Simulation summary

formula  method  remark  result
orthorhombic Cu$_{2}$ZnSiS$_{4}$(110) grown on cubic SnTe(100)  r²SCAN+rVV10 with HSE06 band edges  -  valence offset (film less substrate) -0.922 eV; conduction offset (film less substrate) 1.52 eV
P63/mmc MoTe2(0001) on P-3m1 La2O3(0001)  r²SCAN+rVV10 with HSE06 band edges  -  valence offset (film less substrate) 1.41 eV; conduction offset (film less substrate) -2.65 eV
hexagonal Hf(0001) on top of trigonal SrZn$_{2}$As$_{2}$(0001)  r²SCAN+rVV10  this method failed a lab check: work of separation  work of separation 2.40 J/m²
cubic Pt(111) on top of cubic YZn(111), fit 3  r²SCAN+rVV10  -  work of separation 5.23 J/m²; shortest distance across 2.62 Å; contact potential 3.15 eV
cubic Cu(100)/tetragonal Ca$_{4}$As$_{2}$O(001)  r²SCAN+rVV10 with HSE06 band edges  this method failed a lab check: a barrier's change between two metals on one substrate  electron barrier 0.421 eV; hole barrier 1.44 eV
Be/AlGaAs$_{2}$(110) stack  r²SCAN with HSE06 band edges  this method failed a lab check: a barrier's change between two contacts on one III–V crystal; this method failed a lab check: a barrier's change between two nitrides or other such compounds on Si or Ge  electron barrier 0.642 eV; hole barrier 1.10 eV
cubic MgAu(110) on top of orthorhombic Sb$_{2}$S$_{3}$(100)  r²SCAN+rVV10  -  shortest distance across 2.53 Å; interface dipole -0.144 eV
orthorhombic BaTiO$_{3}$(100) on top of orthorhombic Ba$_{5}$Sb$_{4}$(100)  r²SCAN+rVV10  -  work of separation 1.30 J/m²; shortest distance across 2.49 Å; interface dipole -0.803 eV